First-principles data

| Crystal | Case | Functional | Remark | Mo 3d5/2 core-electron binding energy (CEBE) from EF on a scale anchored to one measured line [eV] | Mo 3d5/2 chemical shift referenced to the substrate's own Mo 3d5/2 line [eV] |
|---|---|---|---|---|---|
| Mo(110) (clean surface) | surface Mo atom (bonded to 10 Mo, and to F and B of the adsorbate; 0.1 Å above the adsorbate-free surface's top heavy atom; one of 3 alike) beside intact adsorbed BF3, adsorbed at an areal density of 0.89/nm² | RPBE ΔSCF on r2SCAN+rVV10 geometries | its lab check passed, but had no case like this | 227.85 | -0.04 |